Calculated properties

With LC-ωPBE-D3(BJ)/SMD//B3LYP-D4, we obtain for acid hydrolysis of the Si–N bond in the silicon nitride cluster model Si(NH2)2F-NHSiH3 by H3O⁺ in aqueous solution (no further explicit waters, etchant at 1 mol/L, associative path) (remark: this method missed its lab check; probably overstates the barrier, as another protonated group would leave first; a lower path may exist; with so few waters the separated reactants lie too high, so the etchant seems too reactive; ωB97M-V's Si-N barriers are far below those from measured etch rates) a ΔG‡ at 25 °C (maximum rise in G from the reactants or any prior minimum) of 130.7 kJ/mol and a log10 of the Eyring rate constant per bond (s⁻¹) at 25 °C and 1 M etchant of -10.1.
Calculations on Mg on Si's site next to a vacancy of N in β-Si3N4 (space group P63/m) (charge -1, on the N site with 3 Si at 1.73 Å, atom: N with 2 Si at 1.65 to 1.66 Å and 1 Mg at 1.94 Å, 1.9 Å from the defect) with PBEsol ΔSCF on r2SCAN geometries (remark: such values missed their lab check) yield a nitrogen 1s core-electron binding energy minus its value at the same site in the defect-free lattice of -2.06 eV and a N 1s core-level shift with respect to the site-averaged pristine bulk value of -1.96 eV.
With PBE0-D3(BJ)//ωB97X-D3(BJ), we obtain for the gas-phase dissociative ionization e⁻ + IrH(chd) → IrH + chd⁺ + 2 e⁻ (chd: 1,3-cyclohexadiene) (remark: not checked against measurements) a thermochemical threshold at 0 K of 10.90 eV.
With DFT (r2SCAN), we obtain for an O atom (bonded to 2 Ga and 1 Zn; to 2 Ga and 2 Zn without the defect; 1.62 Å from the defect) at interstitial H (charge -1; as a hydroxyl; nearest metals Zn at 2.3 Å, Zn at 2.4 Å, Ga at 2.7 Å, Zn at 2.7 Å and Ga at 2.7 Å) in a-In–Ga–Zn–O with cation ratio In:Ga:Zn = 2:2:1 (remark: such values missed their lab check; a learned potential made the glass; the structure isn't a minimum in HSE06; metals trap two of the electrons, and in HSE06 such forms are almost never as stable as charge +1; the sign means little, as η is near 1) a ¹⁷O QCC (C_Q) of -3.59 MHz and a quadrupolar asymmetry of 0.98.
With scalar-relativistic LDA, we obtain for a single gas-phase pair of neutral C and Al atoms (lowest-lying state found, measured from the free-atom dissociation limit) (remark: not checked against measurements) a potential energy of interaction with the atoms 0.3 Å apart of 861.8 eV, a potential energy of interaction with the atoms 0.35 Å apart of 604.3 eV, a potential energy of interaction with the atoms 0.4 Å apart of 430.5 eV, a potential energy of interaction with the atoms 0.45 Å apart of 311.5 eV, a potential energy of interaction with the atoms 0.5 Å apart of 229.1 eV and a potential energy of interaction with the atoms 0.6 Å apart of 130.3 eV.
Calculations on the reaction O-[C8H11O2Si]* + HfCl4 → O-HfCl3* + [C8H11O2Si]Cl at a full inhibitor layer of trimethoxy(phenyl)silane (bound by SiPh(OMe)3 + H* → SiC8H11O2* + CH4O; 2.1 per nm²), less one molecule per cell, on amorphous SiO2 with 4.1×10¹⁴ OH/cm² (supercell area of 1.45 nm²) with rev-vdW-DF2//r2SCAN+rVV10 (remark: not checked against measurements; one patch of a glass that a learned potential made; the reference layer relaxed to a lower form; the slab has a lower form) yield a ΔE_TS (vs. separated reactants) of 1.05 eV, an activation energy E_a referenced to the adsorbed state of 2.19 eV, a ΔE_rxn (separated reactants → adsorbed products) of 0.16 eV and an overall energy change of reaction from isolated reactants to isolated products of 1.11 eV.
With DD-RSH-CAM, we obtain for the point defect W_i in cubic strontium titanate (remark: a lower state may be missing; an unsure finite-size correction; this method missed its lab check on levels) an emission FWHM at 300 K for hole capture in charge state +5 of 0.65 eV.
With RPBE//rev-vdW-DF2, we obtain for the dissociation of adsorbed CH3C(CH2)C(CH3)CH2O into adsorbed CH3C(CH2)C(CH3)CHO and H on Ru(10-15) (remark: not checked against measurements) a ΔE of reaction with adsorbates at infinite separation of -0.69 eV.
Calculations on a Ga atom (neighbours O at 1.85, 1.86, 1.93, 2.01 and 2.18 Å; nearest metal Zn at 2.77 Å; 3.26 Å from the defect) at interstitial H (charge 0; as H on metal; nearest metals Zn at 1.8 Å, Zn at 1.8 Å, Zn at 2.8 Å, Ga at 3.1 Å and Ga at 3.1 Å) in reduced-density amorphous InGaZnO4 (ρ = 5.53 g cm⁻³) with LAK on r2SCAN geometries (remark: a learned potential made the glass; the structure isn't a minimum in HSE06; the isotropic part lacks core polarization; this form is never the stable one in HSE06) yield an isotropic average Tr(A)/3 of the ⁶⁹Ga hyperfine tensor of -46.5 MHz, a principal value of A(⁶⁹Ga) with the smallest magnitude of -44.2 MHz, a ⁶⁹Ga hyperfine principal value (intermediate in magnitude) of -47.1 MHz and a ⁶⁹Ga hyperfine tensor eigenvalue of greatest magnitude of -48.2 MHz.
With ωB97M-V//ωB97X-D3(BJ), we obtain for the reaction RuO3F2⁺(g, rearranged) → RuO2F2⁺(g) + O(g) (remark: not checked against measurements; unsure, as CCSD(T) disagrees) a dissociation energy D_0 of 2.62 eV.
Calculations on lanthanum and molybdenum co-doped HfO2, antipolar orthorhombic phase (Pbca), at 12.5% and 6.25% of cation sites, respectively (cell and ions relaxed to zero stress, single Hf26La4Mo2O64 SQS cell) with DFT (r2SCAN) (remark: not checked against measurements) yield an energy relative to the polar orthorhombic Pca2_1 phase of 7.2 meV per formula unit.
With LAK ΔSCF on r2SCAN geometries, we obtain for an O atom (neighbours Ga at 1.90 Å (which has 5 O), In at 2.04 Å (5 O), In at 2.15 Å (6 O), Zn at 2.36 Å (4 O); 2.34 Å from the defect) at interstitial H (charge -1; as H on metal; nearest metals Zn at 1.6 Å, Zn at 1.7 Å, In at 2.9 Å, In at 3.1 Å and Zn at 3.3 Å) in amorphous In-Ga-Zn oxide (In:Ga:Zn = 2:1:3) (remark: not checked against measurements; a learned potential made the glass; usually not the lowest form at this charge; without the cell's charged background, about 0.2 eV higher per unit of positive charge) an O 1s XPS binding energy shift vs. the mean over O atoms in the defect-free film of -0.14 eV.